amorphous InGaZnO₄ with a low mass density of 5.53 g cm⁻³, H atom (neighbours Ga at 1.73 Å (which has 2 O), Zn at 1.78 Å (4 O), Zn at 2.24 Å (4 O); nearest O at 2.66 and 2.67 Å) at an O vacancy holding one H (charge 0; as H on metal; the missing O was bonded to 1 Ga and 2 Zn; nearest metals Zn at 1.6 Å, Zn at 1.8 Å, Ga at 2.2 Å, Zn at 3.3 Å and Ga at 3.3 Å) by HSE06 on r²SCAN geometries (remark: a learned potential made the glass; this form is never the stable one in HSE06) => s-like net spin within the atom's PAW radius 0.025 electrons